First-principles data

harmonic transition-state theory on rev-vdW-DF2 run on reaction HfCpNCl* + H* → HfCpN* + HCl* on Hf/N-terminated HfN(100) (remark: this method missed its lab check on barriers; only an estimate, as no saddle converged; a reactant or product has no intact minimum) finished: log10 of the forward rate constant in s⁻¹ at 200 °C, per site at unit coverages = -25.1, log10 of the forward rate constant in s⁻¹ at 300 °C, per site at unit coverages = -18.5, log10 of the forward rate constant in s⁻¹ at 400 °C, per site at unit coverages = -13.9
harmonic transition-state theory on RPBE//rev-vdW-DF2 run on step AlF(ad) + H(ad) → HF(ad) + Al(ad) on the Rh (100) facet (remark: no saddle was found on the path) finished: log10 of the forward rate constant in s⁻¹ at 200 °C, per site at unit coverages = -8.4, log10 of the forward rate constant in s⁻¹ at 300 °C, per site at unit coverages = -4.3, log10 of the forward rate constant in s⁻¹ at 400 °C, per site at unit coverages = -1.4
harmonic transition-state theory on rev-vdW-DF2 run on reaction MoCp2Cl2* → MoCp2Cl* + Cl* on Mo(110) (remark: this method missed its lab check on barriers; it probably has a faster way to split; further bonds break past the saddle) finished: log₁₀ of the forward rate constant kf (s⁻¹) at 200 °C = 9.8, log₁₀ of the forward rate constant kf (s⁻¹) at 300 °C = 10.3, log₁₀ of the forward rate constant kf (s⁻¹) at 400 °C = 10.6, log10 of the reactive sticking probability at 300 °C = 0.0
harmonic transition-state theory on optB88-vdW//rev-vdW-DF2 run on the reaction CH3CH2I* → CH2CH2I* + H* on Ru(0001) precovered with 1.3 dmbd per nm², 1.59 nm² cell, dmbd: 2,3-dimethylbutadiene (remark: the same calculation in rev-vdW-DF2 missed its lab check on clean surfaces' barriers; may be too fast, as any rise to the separated fragments isn't counted; a reactant or product has no intact minimum; further bonds break past the saddle) finished: log₁₀ of the forward rate constant kf (s⁻¹) at 200 °C = 12.3, log₁₀ of the forward rate constant kf (s⁻¹) at 300 °C = 12.4, log₁₀ of the forward rate constant kf (s⁻¹) at 400 °C = 12.5
harmonic transition-state theory on optB88-vdW//rev-vdW-DF2 run on elementary step SiH₂N(C(CH₃)(NCH₃))(CH₃)* → SiHN(C(CH₃)(NCH₃))(CH₃)* + H* on CoSi₂(110) with mixed Co/Si termination (remark: the same calculation in rev-vdW-DF2 missed its lab check on barriers) finished: log₁₀ of the forward rate constant kf (s⁻¹) at 200 °C = 11.7, log₁₀ of the forward rate constant kf (s⁻¹) at 300 °C = 12.0, log₁₀ of the forward rate constant kf (s⁻¹) at 400 °C = 12.2, log10 kb (s⁻¹ per site, unit coverages) at 300 °C = 12.3
harmonic transition-state theory on r2SCAN+rVV10//rev-vdW-DF2 run on Langmuir–Hinshelwood step cyclo[CCH₂CH₂CCHCH₂CHCH](a) + O(a) → cyclo[CCCH₂CH₂CCHCH₂CH](a) + OH(a) over Ir(100) (remark: the same calculation in rev-vdW-DF2 missed its lab check on barriers) finished: log10 of the forward rate constant in s⁻¹ at 200 °C, per site at unit coverages = 2.6, log10 of the forward rate constant in s⁻¹ at 300 °C, per site at unit coverages = 4.5, log10 of the forward rate constant in s⁻¹ at 400 °C, per site at unit coverages = 5.8, log10 kb (s⁻¹ per site, unit coverages) at 300 °C = 0.8
harmonic transition-state theory on optB88-vdW//rev-vdW-DF2 run on the reaction RuF5* + Al* → RuF4* + AlF* on Al-terminated RuAl(100) precovered with 14.9 Al per nm², 1.07 nm² cell (remark: the same calculation in rev-vdW-DF2 missed its lab check on clean surfaces' barriers; the surface itself rearranges; it may split as it lands; the layer is metastable; the barrier may be too low, as DFT didn't follow the whole path; may be too fast, as any rise to the separated fragments isn't counted; further bonds break past the saddle) finished: log10 of the forward rate constant in s⁻¹ at 200 °C, per site at unit coverages = 9.8, log10 of the forward rate constant in s⁻¹ at 300 °C, per site at unit coverages = 10.5, log10 of the forward rate constant in s⁻¹ at 400 °C, per site at unit coverages = 10.9
harmonic transition-state theory on RPBE//rev-vdW-DF2 run on reaction Al(CH3)2Cl* → Al(CH3)2* + Cl* on Al-terminated θ-CuAl2(001) precovered with 2.2 Me-amd per nm², 1.83 nm² cell, Me-amd: N,N'-dimethylacetamidinate (remark: the layer rearranges into a lower form than its reference; the layer has a lower arrangement that the search missed; counts from the reactant's rearranged layer; the top may be too high, as its layer is in a higher form than the reactant's; may be too fast, as any rise to the separated fragments isn't counted) finished: log₁₀ of the forward rate constant kf (s⁻¹) at 200 °C = 8.3, log₁₀ of the forward rate constant kf (s⁻¹) at 300 °C = 9.1, log₁₀ of the forward rate constant kf (s⁻¹) at 400 °C = 9.7
harmonic transition-state theory on rev-vdW-DF2 run on reaction Al(CH3CH(CH2)CH3)2(N(CH3)2)* → Al(CH3CH(CH2)CH3)(N(CH3)2)* + CH3CH(CH2)CH3* on Al-terminated D023-ZrAl3(110) (remark: this method missed its lab check on barriers; no saddle was found on the path) finished: log₁₀ of the forward rate constant kf (s⁻¹) at 200 °C = 11.3, log₁₀ of the forward rate constant kf (s⁻¹) at 300 °C = 11.6, log₁₀ of the forward rate constant kf (s⁻¹) at 400 °C = 11.8, log10 kb (s⁻¹ per site, unit coverages) at 300 °C = 7.0, log10 of the reactive sticking probability at 300 °C = 0.0
harmonic transition-state theory on rev-vdW-DF2 run on the reaction SiHI2* → SiHI* + I* on Si-terminated Mo5Si3(110) (remark: this method missed its lab check on barriers) finished: log₁₀ of the forward rate constant kf (s⁻¹) at 200 °C = 7.9, log₁₀ of the forward rate constant kf (s⁻¹) at 300 °C = 8.7, log₁₀ of the forward rate constant kf (s⁻¹) at 400 °C = 9.3, log10 kb (s⁻¹ per site, unit coverages) at 300 °C = 3.5
harmonic transition-state theory on RPBE//rev-vdW-DF2 run on cleavage of CF₂C(O)CC(CF₂)O* into CF₂C(O)CC(CF)O* and F* on Al/Cu-terminated η2-CuAl(001) (setting with b shortest and a longest) (remark: the saddle has no imaginary mode on a rigid slab) finished: log₁₀ of the forward rate constant kf (s⁻¹) at 200 °C = 7.8, log₁₀ of the forward rate constant kf (s⁻¹) at 300 °C = 8.6, log₁₀ of the forward rate constant kf (s⁻¹) at 400 °C = 9.1, log10 kb (s⁻¹ per site, unit coverages) at 300 °C = -5.1
harmonic transition-state theory on optB88-vdW//rev-vdW-DF2 run on formation of Al(CH₃CH(CH₂)CH₃)2* and F* from Al(CH₃CH(CH₂)CH₃)2F* on the NiAl(100) slab terminated by Al atoms (remark: the same calculation in rev-vdW-DF2 missed its lab check on barriers) finished: log₁₀ of the forward rate constant kf (s⁻¹) at 200 °C = 7.7, log₁₀ of the forward rate constant kf (s⁻¹) at 300 °C = 8.6, log₁₀ of the forward rate constant kf (s⁻¹) at 400 °C = 9.3, log10 kb (s⁻¹ per site, unit coverages) at 300 °C = 9.1, log10 of the reactive sticking probability at 300 °C = 0.0
harmonic transition-state theory on rev-vdW-DF2 run on reaction NH₂* + O* → NH* + OH* on Mo/Si-terminated tetragonal MoSi₂(110) (remark: this method missed its lab check on barriers) finished: log10 of the forward rate constant in s⁻¹ at 200 °C, per site at unit coverages = 2.7, log10 of the forward rate constant in s⁻¹ at 300 °C, per site at unit coverages = 4.5, log10 of the forward rate constant in s⁻¹ at 400 °C, per site at unit coverages = 5.8, log10 kb (s⁻¹ per site, unit coverages) at 300 °C = 5.2